DFT results

Within AM05, intermetallic TiRhCu in C2/c, No. 15 ((010) in-plane biaxial strain of +1.5%) is found to have a density of states within about 0.2 eV of the Fermi level of 0.526 states/eV per atom.

Within r2SCAN+SOC, intermetallic Ni2RhAl in P4/mmm, No. 123 (constrained to the Pt2RhAl lattice) is found to have a density of states within about 0.2 eV of the Fermi level of 0.870 states/eV per atom, a largest spin moment on one atom of 0.665 μB and a largest orbital moment on one atom, in size of 0.048 μB.

Ta2Se3 in P21/m was studied in r2SCAN+SOC, where its density of states within about 0.2 eV of the Fermi level equals 0.373 states/eV per atom.

Within r2SCAN, intermetallic MnFe2Ni in I4/mmm, No. 139 ((001) in-plane biaxial strain of -1%) (remark: doubtful: it relaxed to a cell whose proportions differ from the given one's by over 8%) is found to have a density of states within about 0.2 eV of the Fermi level of 0.713 states/eV per atom, a mean Fermi velocity of 3.836 10⁵ m/s, a spin polarisation near the Fermi level of -49.45 %, a largest spin moment on one atom of 3.517 μB, an energy relative to the unstrained cell of 1.951 meV/atom and a mean in-plane stress, positive in tension of -2.521 GPa.

intermetallic Zr2Ti3Ir in R-3m, No. 166 was studied in SCAN+rVV10, where its density of states within about 0.2 eV of the Fermi level equals 1.067 states/eV per atom.

ZrMoSeTe3 in P3m1, No. 156 was studied in LDA+SOC, where its density of states within about 0.2 eV of the Fermi level equals 0.361 states/eV per atom.

Within PBEsol, zinc bismuth telluride (ZnBiTe) in Pmn21, No. 31 (constrained to the NiBiTe lattice) (remark: doubtful) is found to have a density of states within about 0.2 eV of the Fermi level of 0.396 states/eV per atom.

ordered Cs0.5Rb1.5KAs in P3m1, No. 156 (under 1 GPa) was studied in BEEF-vdW, where its density of states within about 0.2 eV of the Fermi level equals 0.581 states/eV per atom.